HSE06 run on Bi₂Cd₆Ti₁₅As (Fmmm, no. 69) finished: ΔH_f = -0.14 eV/atom
r2SCAN run on ordered Rb₀.₈Li₀.₂I (Immm, no. 71) finished: ΔH_f = -1.73 eV/atom
PBEsol run on Cu₄Ni₃Co (P4mm, no. 99) finished: total magnetic moment per atom = 0.39 μB per atom
PBEsol run on Ti4MnAu3 (P4/mmm) finished: volume per atom = 15.5 Å3/atom
MACE-MPA-0 (machine-learned potential) run on Ti6RuGa2 (P-62m) finished: lowest Γ-point phonon frequency excluding acoustic modes (imaginary reported as negative) = 60.80 cm⁻¹
PBEsol run on Pb2SnHgTe4 (R-3m) finished: ΔH_f = -0.25 eV/atom
r2SCAN run on PdPtCo₃ (R3m, no. 160), spin-polarized, FM finished: cell parameter a = 2.645 Å, length of lattice vector c = 31.65 Å, density = 12.42 g/cm3, avg. NN distance r_NN = 2.543 Å
PBEsol run on AlGaBAs₃ (Cm, no. 8) (remark: without LO-TO splitting) finished: top zone-centre optical mode = 603 cm⁻¹
PET-OMat-S (machine-learned potential) run on Rb2TlGaCl6 (P4/mmm) finished: ΔH_f = -1.47 eV/atom
PBEsol run on Ca2Ti2O5 (P4/mmm), on the lattice of Sr2Ti2O5 finished: elastic stiffness c33 = 130.8 GPa, elastic stiffness c44 = 40.04 GPa, Poisson's ratio (Hill) = 0.298, polycrystalline longitudinal sound velocity = 6.992 km s⁻¹, polycrystalline shear wave velocity = 3.753 km s⁻¹, θ_D from the mean sound velocity = 533.7 K
TM run on YPo (R-3m, no. 166) finished: theoretical bandgap energy = 0.00 eV
PBEsol run on In₃BAs₄ (Cm, no. 8) finished: θ_D from the mean sound velocity = 270.8 K